Calculated properties

1. insertion reaction RuCl2(CO)3 + SiCl2 → Ru(SiCl3)Cl(CO)3 in the gas phase: ωB97X-D3(BJ) reacting Ru-Cl bond length in reactant 1 2.31 Å, Ru–Cl Mayer bond order in the first reactant (reacting bond) 0.95, Hirshfeld partial charge on the Ru atom of the first reactant 0.39 e